{"formula": "AgBaInP2", "sg": "I-4m2", "xc": "r²SCAN+rVV10", "volume [Å³ per atom]": 24}
{"formula": "AgInGeSe4", "sg": "I-4", "xc": "HSE06", "theoretical band gap [eV]": 1.9, "experimental value": "AgInGeSe4 (tetragonal): band gap 1.58 eV"}
{"formula": "B2BeNi2", "sg": "Cmmm", "xc": "PBE", "volume [Å³ per atom]": 8}
{"formula": "AgAsLi2", "sg": "F-43m", "xc": "r²SCAN+rVV10", "volume [Å³ per atom]": 15}
{"formula": "CoGa4InZr", "sg": "P4/mmm", "xc": "r2SCAN", "magnetic moment [μB per atom]": 0.0}
{"formula": "Br2CrIK", "sg": "P4/mbm", "xc": "r²SCAN+rVV10", "magnetic moment [μB per atom]": 0.8}
{"formula": "F6MnSn2", "sg": "Pnnm", "xc": "r²SCAN+U", "volume [Å³ per atom]": 17}
{"formula": "Rb2PdI5", "sg": "Cmmm", "xc": "r2SCAN", "magnetic moment [μB per atom]": 0.0}